Simulation summary

Task: estimate the PBEsol result for orthorhombic Fe<sub>2</sub>PtPdNi<sub>4</sub> (Pmmm) (+2% biaxial strain in the (001) plane, other dimensions held).
Answer: electronic density of states near the Fermi level (within about 0.2 eV) 0.821 states/eV per atom, spin polarization around the Fermi energy -62.30 %, maximum atom-resolved spin moment 3.031 Bohr magnetons, strain-induced change in total energy 13.25 meV atom⁻¹ and avg. in-plane stress (+ = tension) 8.700 GPa

Q: What does PBEsol give for rhombohedral PtCo<sub>3</sub>SnS<sub>2</sub> (R-3m) (+1.6% uniaxial strain along [0001]) (remark: doubtful)?
A: The electronic density of states near the Fermi level (within about 0.2 eV) is 0.804 states/eV per atom and the spin polarization around the Fermi energy is -7.90 %.